First-principles data

Formula, Symmetry, Case, Functional, Remark, Defect formation energy [eV]
Sc6As3SeS2, "C2/m, no. 12", "neutral vacancy on the Sc sublattice (next to 3 As and 3 S), 36-atom supercell, elemental reference states", PET-OMAD-S (machine-learned potential), -, 2.87
Ca-Pt-Ga-Sn compound Ca2Pt2GaSn3, "Cm, no. 8", "neutral vacancy on the Ga sublattice, 32-atom supercell, elemental reference states", r²SCAN+SOC, doubtful: it includes the strain energy of another functional's geometry, 1.05
WMo3S3Te5, "Pm, no. 6", "neutral vacancy on the Mo sublattice (site 3 of 3), 24-atom supercell, elemental reference states", rVV10, -, 3.38
W-Pt-Zn compound WPt6Zn, "P4/mmm, no. 123", "neutral vacancy on the W sublattice, 32-atom supercell, elemental reference states", r2SCAN, -, 0.74
PdSi2P3, "Imm2, no. 44", "neutral native Si interstitial, 30-atom supercell, elemental reference states", LAK, doubtful: it includes the strain energy of another functional's geometry, 3.41
Cu-Al compound CuAl7, "P1, no. 1", "neutral vacancy on the Cu sublattice, copper-rich, 32 atoms/cell", LDA, doubtful: it includes the strain energy of another functional's geometry, 0.87
barium gallium silicide BaGa3Si, "I4mm, no. 107", "neutral Si antisite on the Ga site (4-fold site), 45-atom supercell, elemental reference states", HSE06, doubtful: it includes the strain energy of another functional's geometry, 0.71
Au-Cu-Sn compound AuCu7Sn8, "P-3m1, no. 164", "neutral vacancy on the Cu sublattice (site 4 of 4), 48-atom supercell, elemental reference states", r²SCAN+rVV10, -, 0.58